Computed values

AgCd3CoNi3 [No. 99] | PET-OMat-S (machine-learned potential) | elastic constant C44 44.94 GPa
BiSn [No. 166] | DFT (PBEsol) (remark: doubtful: it includes the strain energy of another functional's geometry) | energy relative to the Cmce structure 74.93 meV/atom
AlN2Y [No. 156] | DFT (PBEsol) | volume 14.1 Å³ per atom
ReGe2 [I4/mmm] | DFT (r2SCAN) | volume 14.8 Å³ per atom